Task: estimate the DFT-r2SCAN result for Ta2O5 (010) [Cmmm] (13.1 Å thin film).
Answer: ionization potential 5.87 eV

Q: What does DFT-HSE06 give for InAlPAs (11-20) [R3m] (8.2 Å thin film)?
A: The ionization potential is 5.70 eV.

Q: What does DFT-PBE give for InGaN2 (010) [Pmc21] (11.8 Å thin film)?
A: The ionization potential is 5.09 eV.

Task: estimate the DFT-PBEsol result for Be3HgS2Se2 (11-20) [R3m] (7.3 Å thin film).
Answer: ionization potential 5.58 eV

Q: What does AM05 give for beta-Lu2Si2O7 (110) (15.9 Å thin film)?
A: The ionization potential is 6.48 eV.

Q: What does DFT-r2SCAN give for BeGePAs (11-20) [R3m] (9.5 Å thin film)?
A: The ionization potential is 5.23 eV.

Task: estimate the DFT-PBEsol result for beta-Si3N4 (0001) (4.4 Å thin film).
Answer: ionization potential 5.90 eV

Q: What does RPBE give for the (010) surface of Nb2AsP [Imm2] (3.4 Å film)?
A: The ionization potential is 4.72 eV.

Q: What does DFT (LDA) give for a 2D sheet of AlOCl [Pmmn] (number of layers: 2)?
A: The ionization potential is 8.02 eV.

Q: What does DFT-r2SCAN give for Cd2Hg2SeTe3 (11-20) [R3m] (6.9 Å thin film)?
A: The ionization potential is 5.38 eV.

Q: What does vdW-DF2 give for a 2D sheet of WMoTe4 [Cm] (number of layers: 4) (remark: doubtful)?
A: The ionization potential is 4.99 eV.

Task: estimate the HSE06+D3(BJ)-ATM result for HfPtS2Se2 (110) [Imm2] (15.8 Å thin film).
Answer: ionization potential 6.15 eV

Task: estimate the DFT-PBEsol result for HgZnSeTe (11-20) [P3m1] (4.3 Å thin film).
Answer: ionization potential 5.64 eV

Task: estimate the HSE06@PBE result for SiGe (10-10) [P63mc] (hydrogen-terminated film, 10.2 Å thick).
Answer: ionization potential 4.74 eV

Task: estimate the DFT-PBEsol result for MgCdZn2O4 (010) [Cm] (6.7 Å thin film).
Answer: ionization potential 5.80 eV

Task: estimate the DFT (LDA) result for SnGe (100) [Pmma] (hydrogen-terminated film, 6.5 Å thick).
Answer: ionization potential 4.69 eV

Task: estimate the DFT-PBEsol result for Ba3GaN3 (0001) [P63/m] (14.2 Å thin film).
Answer: ionization potential 2.89 eV

Q: What does DFT-PBE give for hexagonal LaCl3 (0001) [P63/m] (6.5 Å thin film)?
A: The ionization potential is 6.75 eV.

Task: estimate the WC result for a 2D sheet of BN [P-6m2] (1 layer thick).
Answer: ionization potential 5.89 eV

Q: What does DFT-PBE give for a film, in (0001) orientation, of MgSnO3 (roughly 10 Å in thickness, outermost Mg sites occupied by Zn)?
A: The ionization potential is 6.92 eV.

Task: estimate the DFT-PBE result for InGa2AlSb4 (11-20) [R3m] (11.0 Å thin film).
Answer: ionization potential 4.54 eV

Task: estimate the DFT (LDA) result for Hg4S2SeTe (010) [Cm] (4.3 Å thin film).
Answer: ionization potential 5.46 eV

Q: What does DFT-PBEsol give for the (11-20) surface of Sn2CGe [P3m1] (3.9 Å film)?
A: The ionization potential is 4.22 eV.

Task: estimate the r²SCAN+D3(BJ) result for the (100) surface of In3P2Sb [I-4m2] (6.6 Å film).
Answer: ionization potential 4.89 eV

Task: estimate the DFT-r2SCAN result for Mg5ZnO6 (100) [C2/m] (6.3 Å thin film).
Answer: ionization potential 5.22 eV

Q: What does DFT-PBEsol give for the (11-20) surface of Hg2SSe [P3m1] (8.5 Å film)?
A: The ionization potential is 5.57 eV.

Task: estimate the DFT (LDA) result for a 2D sheet of HfSnS4 [C2/m] (number of layers: 3).
Answer: ionization potential 6.65 eV

Task: estimate the DFT-PBE result for the (10-10) surface of AlInO3 [P63/mmc] (11.3 Å film).
Answer: ionization potential 5.54 eV

Task: estimate the DFT-r2SCAN result for GaAlS3 (001) [C2/m] (13.5 Å thin film).
Answer: ionization potential 6.77 eV

Q: What does DFT-PBEsol give for Cd4ZnTe5 (11-20) [R3m] (4.5 Å thin film)?
A: The ionization potential is 5.39 eV.

Task: estimate the r²SCAN+rVV10 result for a sheet of SnGeSeTe [Pm] (3 layers) (remark: doubtful).
Answer: ionization potential 3.86 eV

Task: estimate the DFT-PBE result for zinc blende AlN (110) (4.7 Å thin film).
Answer: ionization potential 5.17 eV
In the lab, AlN (P63mc) shows an ionisation energy of 9.5 eV (air-exposed epitaxial film, unchanged after sputter and anneal, synchrotron ARUPS).